DFT results

1. a-Ge<sub>5</sub>Te<sub>52</sub>Se<sub>43</sub>: r2SCAN+rVV10 (remark: a learned potential made the glass; its conductivities tend to be high) Cahill-Pohl minimum thermal conductivity at 300 K 0.22 W/(m K), Cahill-Pohl minimum thermal conductivity at high temperature 0.22 W/(m K), longitudinal speed of sound 2.04 km/s, transverse speed of sound 1.05 km/s
2. amorphous 61.3In<sub>2</sub>O<sub>3</sub>·29ZnO·9.7HfO<sub>2</sub>: r2SCAN+rVV10 (remark: a learned potential made the glass) Cahill-Pohl minimum thermal conductivity at 300 K 0.90 W/(m K), Cahill-Pohl minimum thermal conductivity at high temperature 1.0 W/(m K), longitudinal speed of sound 5.04 km/s, transverse speed of sound 2.49 km/s